Calculated properties

vdW-DF-C09 gives Ti₂Ga [P6₃/mmc, #194] a density of states within about 0.2 eV of the Fermi energy of 1.178 states/eV per atom. GGA-PBE gives a (110)-cut slab of NiAl (about 12 Å thick, with Pt for the outermost Al) a density of states within about 0.2 eV of the Fermi energy of 0.609 states/eV per atom.